First-principles data

Task: estimate the DFT-r2SCAN result for Al<sub>3</sub>Ni<sub>2</sub>Gd (space group No. 191).
Answer: root mean square Fermi velocity 5.04 10⁵ m/s, a-axis plasma frequency 3.24 eV, Drude plasma frequency for E ∥ b 3.24 eV and plasma frequency for light polarized along c 4.39 eV